Calculations on the gas-phase reaction SiMe2(OH)2 → SiMe2(OH) + OH with a collision-limit estimate on ωB97M-V//PBE0-D3(BJ) (remark: not checked against measurements) yield a log10 of an upper bound on the high-pressure rate constant in s⁻¹ at 200 °C of -43.6, a log10 of an upper bound on the high-pressure rate constant in s⁻¹ at 300 °C of -32.7 and a log10 of an upper bound on the high-pressure rate constant in s⁻¹ at 400 °C of -25.1.